Computed values

C4Cr8GaGe3 [No. 25] was studied in DFT (r2SCAN), where its net magnetic moment equals 0.1 μB per atom.